DFT results

ZrAl3-type Pd3In [I4/mmm], +1% uniaxial strain along [001] by PBEsol => lowest Γ-point phonon frequency excluding acoustic modes (imaginary reported as negative) 102.5 cm^-1
K2InBiCl6 [R3] by PBEsol => lowest Γ-point phonon frequency excluding acoustic modes (imaginary reported as negative) 51.51 cm^-1, direction-averaged optical dielectric constant 3.834, static refractive index n(0) averaged over directions 1.958